Calculated properties

When the reaction SiMe2(tBu)(NMe2) → SiMe2(tBu)* + NMe2* (SiMe2(tBu)(NMe2) = (tert-butyl)(dimethylamino)dimethylsilane) on bare tungsten(110) (1.13 nm² cell) is calculated with r2SCAN+rVV10, the transition-state Bader charge of the reacting W atom is 0.35 e, the transition-state Bader charge of the reacting Si atom is 2.01 e and the transition-state Bader charge of the reacting N atom is -1.21 e.